Calculated properties

Formula  Case  Functional  Remark  Solute energy relative to that at its most favourable site in bulk Ru (negative values indicate a segregation tendency) [eV]
interstitial O at the asymmetric 64° grain boundary (8 -9 1 12)/(3 2 -5 -18) in hcp Ru  site ranked 30 of 159 from the most stable by a learned potential, 0.8 solute atoms per nm²  DFT-PBEsol  not checked against measurements  -1.93